Calculated properties

crystal & system & theory & remark & result \\
\hline
gaseous TaCl3I⁻ & anion of: trichloroiodotantalum & ωB97M-V//ωB97X-D3(BJ) & - & 2S+1 (ground state) 3 \\
gaseous MgBr & - & ωB97M-V//PBE0-D3(BJ) & - & ground-state 2S+1 2 \\
gaseous Co(nacnac)2 & nacnac: N,N'-dimethyl-2,4-pentanediiminato & ωB97M-V//PBE0-D3(BJ) & - & ground-state 2S+1 4 \\
gaseous AsCl2 & - & ωB97M-V//PBE0-D3(BJ) & - & ground-state 2S+1 2 \\
gaseous Co(dmamp)3 & dmamp: 1-dimethylamino-2-methyl-2-propoxo & ωB97M-V//PBE0-D3(BJ) & a ground state's spin is unsure & ground-state 2S+1 5 \\
gaseous RuO(tmm)(CO)2 & tmm: trimethylenemethane & ωB97M-V//ωB97X-D3(BJ) & a species has a lower, rearranged form & multiplicity of the electronic ground state 3 \\
gaseous MoCpCl⁻ & anion of: chloro(cyclopentadienyl)molybdenum & ωB97M-V//ωB97X-D3(BJ) & - & 2S+1 (ground state) 2 \\
gaseous MnBr(CO)3⁺ & cation of: bromotricarbonylmanganese & ωB97M-V//ωB97X-D3(BJ) & - & 2S+1 (ground state) 6 \\
gaseous Fe(triaz)2 & triaz: 1,3-diisopropyltriazenido & ωB97M-V//PBE0-D3(BJ) & - & ground-state 2S+1 5 \\
gaseous Ge(OMe)2 & - & ωB97M-V//PBE0-D3(BJ) & - & ground-state 2S+1 1 \\
gaseous AlCp & name: (cyclopentadienyl)aluminium & ωB97M-V//ωB97X-D3(BJ) & - & 2S+1 (ground state) 1 \\
gaseous C6F5⁺ & cation of: pentafluorophenyl radical & ωB97M-V//ωB97X-D3(BJ) & a ground state's spin is unsure; spin-contaminated & 2S+1 (ground state) 1 \\